Calculations on ScNbN₂ (#194) with r2SCAN+rVV10 yield a ΔHf of -1.96 eV atom⁻¹.

Calculations on the (0001) surface of Nb5Si3 (P63/mcm) with r²SCAN yield a surface energy of 2.03 J/m^2.

Calculations on Mg2RuO4 (P4122) (bands: r2scan, kelvin: 600) with r2SCAN+DMFT on the frontier bands at 600 K yield an instantaneous local magnetic moment along one axis from DMFT on the frontier bands of 1.99 Bohr magnetons.

With r²SCAN, we obtain for NaGaSn₂N₄ (#121) a theoretical bandgap of 0.81 eV.